{"compound": "gaseous SnBr2I", "system": "name: dibromoiodotin", "method": "binary-encounter-Bethe (BEB) theory on G0W0 levels//ωB97X-D3(BJ)", "remark": "this method missed its lab check", "σ_max (total electron-impact ionization) [Å²]": 18.3}
{"compound": "amorphous In-Ga oxide (In:Ga = 1:2)", "system": "O atom (bonded to 1 In and 2 Ga; 2.53 Å from the defect) at an O vacancy holding one H (charge +1; as H on metal; the missing O was bonded to 3 Ga; nearest metals Ga at 1.6 Å, Ga at 2.8 Å, Ga at 2.9 Å, In at 3.1 Å and Ga at 3.5 Å)", "method": "LAK on r2SCAN geometries", "remark": "such values missed their lab check; a learned potential made the glass", "¹⁷O quadrupole coupling constant (C_Q) [MHz]": 4.44}
{"compound": "rutile TiO2", "space_group": "P4_2/mnm", "system": "platinum at the titanium position, N↑ − N↓ equivalent to 0 μB at q = 0 and 1 μB at q = -1", "method": "r2SCAN", "remark": "depends on the cell's size; this method missed its lab check", "(0/1-) level relative to the valence band maximum [eV]": 1.99, "(0/1-) level's depth below the conduction band minimum [eV]": 0.23}
{"compound": "a-Ga-Zn-O (cation ratio Ga:Zn = 1:2)", "system": "Zn atom (with a share of the trapped electrons; neighbours O at 1.93, 2.03 and 2.35 Å; nearest metal Zn at 2.45 Å; 1.66 Å from the defect) at an O vacancy holding one H (charge -1; as H on metal; the missing O was bonded to 1 Ga and 3 Zn; nearest metals Zn at 1.7 Å, Ga at 1.9 Å, Zn at 1.9 Å, Zn at 2.0 Å and Zn at 3.5 Å)", "method": "r2SCAN", "remark": "such values missed their lab check; a learned potential made the glass; it may ionize in a larger cell; metals trap two of the electrons, and in HSE06 such forms are almost never as stable as charge +1", "⁶⁷Zn quadrupolar coupling constant C_Q [MHz]": 30.9, "asymmetry parameter of the nuclear quadrupole interaction": 0.40}
{"compound": "initially bare Ag(111), after adsorbing 1.2 Br per nm²", "system": "reaction Br(g) → Br(surface), 0.86 nm² cell", "method": "r2SCAN+rVV10", "remark": "this method missed its lab check", "integral reaction energy at this coverage, averaged from zero coverage [eV]": -3.13}
{"compound": "HfZrO4", "space_group": "Pc", "system": "Al on Zr's site next to Ti on Hf's site, polar orthorhombic phase, Hf and Zr in alternate (001) planes, charge -1, atom: Al with 6 O at 1.91 to 2.10 Å, part of the defect", "method": "HSE06 ΔSCF on r2SCAN geometries", "remark": "such values missed their lab check, which had only other elements", "Al 2p binding energy minus that of aluminum substituting for hafnium in charge state -1 [eV]": -0.08}
{"compound": "InP", "system": "hydrogen–oxygen defect pair (H_{i}–O_{P}), charge +1, spin 1/2, about C3v symmetry, nucleus: H with 1 O at 0.99 Å, part of the defect and with the most spin", "method": "HSE06", "remark": "this charge is never the stable one", "isotropic component of the ¹H hyperfine tensor [MHz]": -17.4, "¹H anisotropic hyperfine constant b (A∥ = a + 2b) [MHz]": 18.3, "∫(ρ↑ − ρ↓) dV over the atom's Voronoi cell [electrons]": 0.255, "Ns↑ − Ns↓ in the atom's PAW sphere [electrons]": -0.003, "integrated p spin density inside the atomic PAW sphere [electrons]": 0.013}
{"compound": "surface reaction CH2CHCHCH2(ads) + O(ads) → CH2CHCHCH(ads) + OH(ads) on Ir(100)", "method": "harmonic transition-state theory on rev-vdW-DF2", "remark": "this method missed its lab check on barriers", "log10 of the forward reaction rate per site in s⁻¹ at unit coverages and 200 °C": 4.3, "log10 of the forward reaction rate per site in s⁻¹ at unit coverages and 300 °C": 5.7, "log10 of the forward reaction rate per site in s⁻¹ at unit coverages and 400 °C": 6.7, "log10 of the reverse reaction rate per site in s⁻¹ at unit coverages and 300 °C": 3.3}
{"compound": "regular Ge–O bond in the interfacial region of Al2O3 on Ge(001)", "system": "0.1 Å into the amorphous Al2O3 from interface 1, the upper (001) face of Ge against Al2O3, total charge 0, reaction: Ge-O + H2 → Ge-H + H-O", "method": "RPBE", "remark": "one path at one site in one model; not checked against measurements", "energy barrier from the initial state to the transition state [eV]": 1.02, "reverse barrier [eV]": 0.45, "energy of the final state relative to the initial state [eV]": 0.57}
{"compound": "α-cristobalite SiO2(101) with 4.9 single silanols per nm²", "system": "reaction O-Co(iPr-amd)* + HCOOH → O-Co(O2CH)* + HiPr-amd (co-reactant's ligand exchange; following O-H* + Co(iPr-amd)2 → O-Co(iPr-amd)* + HiPr-amd; the grafted Co is bonded to one O and one OH of the surface; iPr-amd = N,N'-diisopropylacetamidinato), 1.63 nm² cell", "method": "HSE06-D3(BJ)//r2SCAN+rVV10", "remark": "r2SCAN+rVV10 missed its lab check on barriers; a lower path may exist; the reference surface isn't in its lowest form; the reference surface relaxed to a lower form", "activation barrier relative to the adsorbed state [eV]": 0.17, "apparent activation energy (TS relative to the separated reactants) [eV]": -0.54, "ΔE‡_rev (adsorbed products) [eV]": 0.82, "effective energy barrier including the desorption step (largest climb from any state to any later state) [eV]": 1.65}
{"compound": "orthorhombic MoN", "space_group": "Pnma", "system": "gallium diffusing by the vacancy mechanism, on the Mo site, paired with a V_Mo, axes b < c < a, rich limits from the pure elements or spontaneous vacancy formation, competing phases ignored", "method": "RPBE on r2SCAN geometries", "remark": "the same calculation in r2SCAN missed its lab check; the perfect host can distort, which makes this less sure; a structure wasn't relaxed in its final electronic state; diffusion in real samples may be far faster", "Ea for diffusion, equilibrium cv, Mo-rich [eV]": 2.94, "Ea for diffusion, equilibrium cv, N-rich [eV]": 2.51}
{"compound": "amorphous phase of In-Ga-Zn-O with 3:1:1 cation stoichiometry", "system": "H atom (neighbours In at 2.02 Å (which has 5 O), In at 2.11 Å (4 O); nearest O at 2.67 and 2.74 Å) at an O vacancy holding one H (charge -1; as H on metal; the missing O was bonded to 4 In; nearest metals In at 2.2 Å, In at 2.3 Å, In at 2.5 Å, In at 2.6 Å and Ga at 3.5 Å)", "method": "r2SCAN", "remark": "such values missed their lab check, which had only other elements; a learned potential made the glass; it may ionize in a larger cell; metals trap two of the electrons, and in HSE06 such forms are almost never as stable as charge +1", "quadrupolar coupling C_Q(²H) [MHz]": -0.021, "asymmetry parameter of the nuclear quadrupole interaction": 0.82}
{"compound": "SiH3SiH2SiH2 adsorbed on Ni/Si-terminated NiSi(111) precovered with 0.6 iPr-dad per nm²", "system": "1.54 nm² cell, iPr-dad: 1,4-diisopropyl-1,4-diazabutadiene", "method": "RPBE//rev-vdW-DF2", "remark": "the same calculation in rev-vdW-DF2 missed its lab check on clean surfaces", "formation energy relative to SiH4(g) and H2(g) [eV]": 0.03}
{"compound": "gas-phase dissociative ionization e⁻ + MgH(NMe2) → MgH + NMe2⁺ (rearranged) + 2 e⁻", "method": "PBE0-D3(BJ)//ωB97X-D3(BJ)", "remark": "not checked against measurements", "thermochemical reaction threshold ΔE(0 K) [eV]": 8.58}
{"compound": "amorphous In-Ga oxide (In:Ga = 3:1)", "system": "In atom (bonded to 6 O at 2.10 to 2.26 Å), defect-free, quenched sample 7", "method": "LAK on r2SCAN geometries", "remark": "such values missed their lab check, which had only other elements; a learned potential made the glass; the sign means little, as η is near 1", "nuclear quadrupole interaction constant C_Q(¹¹⁵In) [MHz]": -79}
{"compound": "Ge–O bond cleavage in Ge(OH)3-OSiH3, a cluster model of oxidized SiGe, via acidic hydrolysis with H3O⁺ in aqueous solution", "system": "4 added explicit waters, c(etchant) = 1 mol/L, along the associative path", "method": "PBE0-D3(BJ)/SMD//B3LYP-D4", "remark": "this method missed its lab check; the change with temperature is unreliable; probably too high, as the hydronium must stay beside the bond", "log10(k_Eyring/s⁻¹) per bond at 80 °C with 1 mol/L etchant": 3.3, "log10(k_Eyring/s⁻¹) per bond at 160 °C with 1 mol/L etchant": 3.0}
{"compound": "thermal ALD of HfSi on Si-terminated HfSi(210) (axes b < c < a) from HfCpCl3, then SiH4, then H2", "system": "doses: 10 Pa for 2 s then 100 Pa for 10 s then 100 Pa for 10 s, with 5 s purges", "method": "a mean-field microkinetic model on RPBE//rev-vdW-DF2 (worse than guessing on published processes)", "remark": "this model missed its lab check; the model has no sink for the precursor's carbon, so any that stays limits growth; no growth of HfSi; that may be false, as this functional puts deposition too far uphill", "net Hf GPC at 100 °C [atoms/nm²]": 0.00, "net Si GPC at 100 °C [atoms/nm²]": 0.00, "net Hf GPC at 200 °C [atoms/nm²]": 0.00, "net Si GPC at 200 °C [atoms/nm²]": 0.00, "net Hf GPC at 300 °C [atoms/nm²]": 0.00, "net Si GPC at 300 °C [atoms/nm²]": 0.00}
{"compound": "Si-O bond breaking by H2O, with assistance from H3PO4, in the water-solvated SiH2(GeH3)-OH cluster model of SiGe", "system": "3 added explicit waters, c(etchant) = 1 mol/L, along the associative path", "method": "LC-ωPBE-D3(BJ)/SMD//B3LYP-D4", "remark": "this method missed its lab check", "maximum Gibbs energy rise from the reactants or any minimum to a later transition state at 25 °C [kJ/mol]": 56.1, "log10(k_Eyring/s⁻¹) per bond at 25 °C with 1 mol/L etchant": 3.0}
{"compound": "monoclinic HfO2", "system": "fluorine–niobium defect pair (F_{i}–Nb_{Hf}), charge +1, spin 1/2, about C1 symmetry, nucleus: Nb with 7 O at 1.90 to 2.28 Å, part of the defect, 3.88 Å from the atom with the most spin", "method": "HSE06", "remark": "transition-metal guests' couplings missed their lab check", "⁹³Nb Fermi contact hyperfine coupling a_iso [MHz]": 0.64, "dipolar ⁹³Nb hyperfine coupling T (A∥ = A_iso + 2T) [MHz]": 0.33}
{"compound": "elementary step AlH2* → AlH* + H* at the Al/Ru-terminated (110) surface of RuAl", "method": "optB88-vdW//rev-vdW-DF2", "remark": "the same calculation in rev-vdW-DF2 missed its lab check", "barrier height from the adsorbed reactant to the transition state [eV]": 0.07}
{"compound": "SiHCl3 + (CH3)3CNH2 → SiHCl2NHC(CH3)3 + HCl (gas-phase protonolysis)", "method": "ωB97X-D3(BJ)", "distance between the Si and Cl atoms of the reacting bond in the first reactant [Å]": 2.03, "MBO of the reacting Si–Cl bond in reactant 1": 1.22, "Hirshfeld charge of Si in the first reactant [e]": 0.35, "length of the reacting H–N bond in the second reactant [Å]": 1.02, "Mayer bond order in reactant 2 of the H–N bond involved in the reaction": 0.99}
{"compound": "CH4 on the Si/Ti-terminated (0001) surface of Ti5Si3", "method": "r2SCAN+rVV10//rev-vdW-DF2", "remark": "the same calculation in rev-vdW-DF2 missed its lab check on binding energies; run without spin, with rev-vdW-DF2's change with spin added; the program warned about an electronic state", "harmonic-oscillator adsorption free energy at 10 Pa, 200 °C [eV]": 0.66, "harmonic-oscillator adsorption free energy at 10 Pa, 300 °C [eV]": 0.85, "harmonic-oscillator adsorption free energy at 10 Pa, 400 °C [eV]": 1.03}
{"compound": "cleavage of the Si–N bond of the silicon nitride cluster model SiF3-N(SiH3)2 by HF in aqueous solution", "system": "2 added explicit waters, c(etchant) = 1 mol/L, along the associative path", "method": "DLPNO-CCSD(T)/CBS//B3LYP-D4 plus ωB97M-V/SMD solvation", "remark": "this method missed its lab check; ωB97M-V's Si-N barriers are far below those from measured etch rates", "maximum Gibbs energy rise from the reactants or any minimum to a later transition state at 25 °C [kJ/mol]": 45.3, "log10(k_Eyring/s⁻¹) per bond at 25 °C with 1 mol/L etchant": 4.9}
{"compound": "amorphous phase of In-Ga-Zn-O with 1:4:1 cation stoichiometry", "system": "O atom (of a hydroxyl; neighbours In at 2.16 Å (which has 6 O), In at 2.45 Å (6 O); H at 0.970 Å; 0.97 Å from the defect) at interstitial H (charge +1; as a hydroxyl; nearest metals In at 2.5 Å, In at 2.7 Å, Ga at 3.0 Å, In at 3.2 Å and In at 3.3 Å), broadened by 1 eV, energy scale aligned to the experimental peak of ZnO", "method": "r2SCAN with half a core hole", "remark": "such values missed their lab check; a learned potential made the glass", "O K-edge absorption threshold (taken at a cross-section of 0.25 Mb) [eV]": 532.93, "normalized first moment of the O K-edge XAS spectrum over 528–548 eV [eV]": 539.45, "O K-edge XAS peak position (1st of 4 peaks) [eV]": 536.2, "energy of the 2nd of 4 peaks in the O K-edge XANES [eV]": 537.7, "O K-edge absorption peak energy (3rd of 4 peaks) [eV]": 539.9, "O K-edge NEXAFS peak position (4th of 4) [eV]": 547.5}